First-principles data

## Pt1 W5 (Cmmm)
DFT (PBEsol) results
average DOS within approximately ±0.2 eV of the Fermi level: 0.873 states/eV per atom
G$_{Hill}$: 85.26 GPa
E$_{Hill}$: 234.7 GPa
VRH Poisson's ratio: 0.376
longitudinal wave velocity of the polycrystalline aggregate: 4.663 km s⁻¹
transverse wave speed c$_T$ in a polycrystalline solid: 2.077 km s⁻¹

## S4 V1 Y1 (P-1), under 2 GPa
HSE06+D3 results
atomic volume: 22.8 A^3/atom

## reidite (zirconium orthosilicate), under biaxial strain of +2.4% in the (001) plane
hybrid DFT (HSE06) results
calculated E$_{gap}$: 5.82 eV
measured: unstrained ZrSiO4 (phase not stated): band gap 6.5 eV (approximate)

## nickel monogermanide (NiGe) (P4/nmm), under biaxial strain of -3% in the (110) plane
HISS results
calculated E$_{gap}$: 0.00 eV

## Co4 Ge1 Mn3 (I4/mmm), under biaxial strain of +1.6% in the (100) plane
DFT (r2SCAN) results
atomic volume: 11.7 A^3/atom

## Ge2 S1 Te1 (Cm), under biaxial strain of +0.5% in the (001) plane
DFT (PBEsol) results
remark: without LO-TO splitting
maximum zone-center phonon frequency (no LO-TO splitting): 209 cm⁻¹

## Cd3 S3 Te1 Zn1 (P3m1), (0001) plane strained biaxially by +3%, remaining dimensions unchanged
Stillinger-Weber (force field) results
E$_{strained}$ − E$_{unstrained}$: 21.74 meV per atom
average in-plane stress (σ$_{xx}$ + σ$_{yy}$)/2 (tensile > 0): 4.227 GPa

## Y3Tl3ZrTe8 (R-3m)
hybrid DFT (HSE06) results
calculated E$_g$^dir: 0.723 eV